Simulation summary

crystal	system	theory	remark	etch product desorption energy [eV]
α-AlF3(01-12) at its sixfold site	reaction Al(OH)* + 2 F* → Al vacancy + AlF2(OH)(g) at a top Al atom (originally bonded to 6 F), 1.92 nm² cell	HSE06-D3(BJ)//r2SCAN+rVV10	not checked against measurements	5.67
fluorinated monoclinic ZrO2(-111), with 18.0 F per nm²	reaction Zr(NH2)4* → Zr vacancy + Zr(NH2)4(g) at a top Zr atom (originally bonded to 6 F; already out on the surface, 6.4 Å from its lattice site), in a rebuilt form of the surface, 1.33 nm² cell	r2SCAN+rVV10	not checked against measurements; a state may be metastable; includes a rearrangement of the surface; the surface has many rebuilt forms, and lower ones may exist; the surface is metastable, as it has a lower form	4.63
clean α-Al2O3(0001)	reaction Al(OCH3)3* + 3 H* (on O) → Al vacancy holding 3 H + Al(OCH3)3(g) at a top Al atom (originally bonded to 3 O), 1.37 nm² surface cell	RPBE//r2SCAN+rVV10	not checked against measurements	5.13
(0001) surface of LaF3	reaction La(CF3COO)* + 2 F* → La vacancy + LaF2(CF3COO)(g) at a top La atom (originally bonded to 9 F), 1.33 nm² surface cell	r2SCAN+rVV10	not checked against measurements	6.31